First-principles data

| compound | system | method | total energy per atom referenced to zero strain [meV/atom] | tension-positive uniaxial stress [GPa] |
|---|---|---|---|---|
| CdI2-type hafnium diselenide | under uniaxial strain of -1.5% in the [11-20] direction, other dimensions fixed | r2SCAN+rVV10 | 2.428 | -2.009 |